Computed values

## trigonal ordered WSe1.5Te0.5 (P3m1), -2% [11-20] uniaxial strain
rev-vdW-DF2 results
computed band gap: 0.83 eV

## Mg6S4TeSe (P3)
DFT (PBEsol) results
lattice constant a: 7.178 Å
lattice constant c: 6.626 Å
density: 2.700 g/cm³
mean distance to the nearest neighbour: 2.478 Å
shortest distance from Te to its first shell of neighbours: 2.738 Å
longest distance from Te to its first shell of neighbours: 2.809 Å